Computed values

reaction Ru(EtCp)2(g) + SiH3N(CH3)2(g) → RuSi(s) + 2 cyclo[C(CHCH3)CHCHCHCH](g) + CH3NCH2(g) + 3 H2(g) by optB88-vdW//rev-vdW-DF2 (remark: this method missed its lab check, putting depositions too far uphill) → electronic reaction energy 2.64 eV, reaction free energy with each gas at 1 bar (200 °C) -0.67 eV, reaction free energy with each gas at 1 bar (300 °C) -1.24 eV, reaction free energy with each gas at 1 bar (400 °C) -1.82 eV